Calculated properties

| crystal | symmetry | theory | result |
|---|---|---|---|
| Co3Ti(PO4)4 | Pm | r²SCAN+U | nearest neighbours (P–O) 1.49 Å; nearest neighbours (Co–O) 1.85 Å; nearest neighbours (Ti–O) 1.89 Å |
| Sr2BeReN4 | P2_1/m | r²SCAN | nearest neighbours (Be–N) 1.63 Å; nearest neighbours (Re–N) 1.79 Å; nearest neighbours (Sr–N) 2.60 Å |
| CsHoW2O8 | P-3m1 | r²SCAN | nearest neighbours (W–O) 1.74 Å; nearest neighbours (Ho–O) 2.23 Å; nearest neighbours (Cs–O) 3.27 Å |
| K2HgSnI4 | C2/m | r²SCAN+rVV10 | nearest neighbours (Sn–I) 3.14 Å; nearest neighbours (K–I) 3.46 Å; nearest neighbours (K–Hg) 3.74 Å |
| Li2InAlF6 | Imm2 | r²SCAN | nearest neighbours (Al–F) 1.81 Å; nearest neighbours (Li–F) 1.82 Å; nearest neighbours (In–F) 2.73 Å |
| TlCrPuO6 | P-31c | r²SCAN | nearest neighbours (Cr–O) 1.95 Å; nearest neighbours (Pu–O) 2.08 Å; nearest neighbours (Tl–O) 2.28 Å |
| Ta3Mo3B4 | Amm2 | r²SCAN | nearest neighbours (B–B) 1.88 Å; nearest neighbours (Mo–B) 2.39 Å; nearest neighbours (Ta–B) 2.41 Å |
| C20H15BrN2OS | P-1 | r²SCAN+rVV10 | nearest neighbours (C–Br) 1.89 Å |
| FrLi3Te2 | C2/m | r²SCAN+rVV10 | nearest neighbours (Li–Te) 2.62 Å; nearest neighbours (Li–Li) 2.69 Å; nearest neighbours (Fr–Li) 3.94 Å |
| Ni5GaAs | P4/mmm | r²SCAN | nearest neighbours (Ni–As) 2.32 Å; nearest neighbours (Ni–Ga) 2.50 Å; nearest neighbours (Ni–Ni) 2.50 Å |
| Cs3(HSeO4)(SeO4) | P2_1/m | r²SCAN | nearest neighbours (H–O) 1.04 Å; nearest neighbours (Se–O) 1.62 Å; nearest neighbours (Cs–O) 3.06 Å |
| C4H12N6O4S2 | C2/c | r²SCAN+rVV10 | nearest neighbours (H–O) 0.98 Å; nearest neighbours (H–N) 1.02 Å; nearest neighbours (C–N) 1.30 Å; nearest neighbours (C–S) 1.74 Å |